First-principles data

BaPtSi3 (I4mm, #107), point defect Sr_Ba, 1 in 5 | r²SCAN | mean density of states in a window of roughly ±0.4 eV centred on EF: 0.306 states/eV per atom
Co2Fe3Ni (P4/mmm, #123), point defect Cu_Fe (8-fold site), under -3% of biaxial strain in the (001) plane, 16.7% Cu | revPBE | mean density of states in a window of roughly ±0.4 eV centred on EF: 0.914 states/eV per atom | spin polarisation in the vicinity of the Fermi level: -61.83 % | net spin magnetic moment per cell: 21.72 Bohr magnetons | largest atomic spin magnetic moment: 2.805 Bohr magnetons
Te4TiZr (P2/m, #10), Ti-site vanadium, 1 in 4 | PBE+D3(BJ) | mean density of states in a window of roughly ±0.4 eV centred on EF: 0.475 states/eV per atom | spin polarisation in the vicinity of the Fermi level: 17.87 % | net spin magnetic moment per cell: 1.896 Bohr magnetons | largest atomic spin magnetic moment: 1.563 Bohr magnetons
GeSiTi2 (P-6m2, #187), point defect C_i⁰, 36-atom cell | GGA-PBEsol | mean density of states in a window of roughly ±0.4 eV centred on EF: 0.611 states/eV per atom
HfN2Zr (C2/m, #12), point defect C_N (next to 3 Hf and 3 Zr), 12.5% C | GGA-PBE | mean density of states in a window of roughly ±0.4 eV centred on EF: 0.292 states/eV per atom
hexagonal tantalum disilicide, point defect Ge_Si, 5.56% Ge | GGA-PBEsol | mean density of states in a window of roughly ±0.4 eV centred on EF: 0.307 states/eV per atom
PdSe (P42/m) | r²SCAN | mean density of states in a window of roughly ±0.4 eV centred on EF: 0.144 states/eV per atom
Hf3Ge2 (P4/mbm), As substituting for Ge, 1 in 12 | GGA-PBEsol | mean density of states in a window of roughly ±0.4 eV centred on EF: 0.606 states/eV per atom
copper germanium selenide (Cm, #8) | GGA-PBEsol | mean density of states in a window of roughly ±0.4 eV centred on EF: 0.216 states/eV per atom
Hf3N4Zr (C2/m, #12) | r²SCAN | mean density of states in a window of roughly ±0.4 eV centred on EF: 0.293 states/eV per atom
Ge4Pb2SiSn (Amm2, #38) | r²SCAN | mean density of states in a window of roughly ±0.4 eV centred on EF: 0.125 states/eV per atom
HfPtSe2Te2, sheet | GGA-PBE (remark: doubtful) | mean density of states in a window of roughly ±0.4 eV centred on EF: 0.254 states/eV per atom
HfTiTe4 (C2/m) | PBE+D3(BJ) | mean density of states in a window of roughly ±0.4 eV centred on EF: 0.410 states/eV per atom | Drude plasma energy ħω_p averaged over directions: 2.943 eV | direction-averaged resistivity scaling figure of merit (ρ0λ): 27.29 10⁻¹⁶ Ω m² | enthalpy of mixing ΔH_mix from the P-3m1 end members HfTe2 and TiTe2: 12.94 meV per atom
MoSi2-type CuHf2 | GGA-PBE | mean density of states in a window of roughly ±0.4 eV centred on EF: 0.599 states/eV per atom
S2Se2SnW (P3m1, #156), point defect V_Se⁰ (next to 3 W), 24-atom cell | r2SCAN+rVV10 | mean density of states in a window of roughly ±0.4 eV centred on EF: 0.332 states/eV per atom
Al4Co2PtRu (Cmmm, #65), point defect Al_Pt⁰, under -1.5% of biaxial strain in the (001) plane ({100} on the underlying tetragonal axes), 32-atom cell | LDA | mean density of states in a window of roughly ±0.4 eV centred on EF: 0.407 states/eV per atom